Ca₂Rh₂Sb in C2/c, (100)-oriented surface, 4.8-Å-thick slab / r2SCAN meta-GGA / work function 3.23 eV
Ca3Y in P4/nmm, (001) surface, 21.5 Å film / r2SCAN meta-GGA / work function 2.82 eV